We ran optB88-vdW on the rock-salt PbSe (001) surface (film thickness 12.4 Å) and found that its calculated smallest valence-to-conduction band gap at the same k-point is 1.121 eV. Experiment gives bulk PbSe (rocksalt, Fm-3m) a smallest direct gap of 0.29 eV (300 K, direct).
When a neutral Sb vacancy in Sr2SbCl (P3m1) (36-atom cell, from the pure elements) is calculated with MACE-MPA-0 (machine-learned potential), the ΔEf is 3.26 eV.
We ran PBE on Mn substituting for Cr in LaCrGe3 (P63/mmc) (25% Mn) and found that its lattice parameter a is 6.208 Å, its unit cell dimension c is 5.722 Å, its mean distance between the dopant and its 6 nearest neighbours is 2.485 Å and its relative change in volume per atom is -0.737 %.
We ran PBE on monoclinic Al3Mo3Si2Ge (C2) and found that its volume is 14.7 Å3/atom.
We ran PBE on orthorhombic Ti2N2O (Cmc21) and found that its electron band mass is 0.94 m_0.
When v_Cu[0] in orthorhombic AlCuAg (Imm2) (27 atoms/cell) is calculated with PBEsol, the density of states within about 0.4 eV of the Fermi energy is 0.246 states/eV per atom.
When v_C[0] in trigonal C2As2Te (P-3m1) (35 atoms/cell) is calculated with rSCAN, the density of states within about 0.4 eV of the Fermi energy is 0.214 states/eV per atom.
When the tetragonal PdPtSi (100) surface (I-4m2) (film thickness 12.1 Å) is calculated with vdW-DF-cx, the density of states within about 0.2 eV of the Fermi energy is 0.312 states/eV per atom.